DFT results

According to ωB97X-D3(BJ), the reactant adduct in the vapor-phase ligand-exchange step Nb(CH3)3Cl2 + Zn(C2H5)2 → Nb(C2H5)(CH3)3Cl + Zn(C2H5)Cl (multiplicity = 1) has a Zn–Cl separation for the bond created by the reaction of 2.95 Å and a Zn–Cl Mayer BO (bond made in the reaction) of 0.09. According to ωB97X-D3(BJ), the reactant adduct in the vapor-phase ligand-exchange step Ta(C2H5)(CH3)3Cl + Zn(C2H5)2 → Ta(C2H5)2(CH3)3 + Zn(C2H5)Cl (multiplicity = 1) has a Zn–Cl separation for the bond created by the reaction of 2.86 Å and a Zn–Cl Mayer BO (bond made in the reaction) of 0.12. According to ωB97X-D3(BJ), the ligand redistribution ZnCl2(g) + SiH(CH3)3(g) → ZnHCl(g) + SiCl(CH3)3(g) has a Zn–Cl bond distance (reacting bond, first reactant) of 2.08 Å, a Mayer bond order in reactant 1 of the Zn–Cl bond involved in the reaction of 1.10, a net charge on the Zn atom in reactant 1 by Hirshfeld partitioning of 0.56 e, a Si–H bond length (reacting bond, second reactant) of 1.49 Å, a Si–H Mayer bond order in the second reactant (reacting bond) of 0.94 and a charge on the silicon centre in the second reactant by Hirshfeld partitioning of 0.36 e.